First-principles data

[hybrid DFT (HSE06)] 2H-aluminum nitride, oxygen–gallium defect pair (O_N–Ga_Al), charge 0, spin 1/2, about Cs symmetry, nucleus: Al with 4 N at 1.89 to 1.90 Å, 5.34 Å from the atom with the most spin, mean of 2 alike (remark: this charge is never the stable one; the isotropic part lacks core polarization): isotropic hyperfine parameter a for ²⁷Al = 7.30 MHz, ²⁷Al anisotropic hyperfine constant b (A∥ = a + 2b) = 0.40 MHz
[r2SCAN on HSE06 geometries] corundum (alumina), vacancy–zinc defect pair (V_O–Zn_Al), charge 0, spin 1/2, about C1 symmetry, nucleus: Al with 5 O at 1.83 to 1.95 Å, 3.09 Å from the atom with the most spin (remark: the isotropic part lacks core polarization): isotropic hyperfine parameter a for ²⁷Al = 137 MHz, ²⁷Al anisotropic hyperfine constant b (A∥ = a + 2b) = 12.6 MHz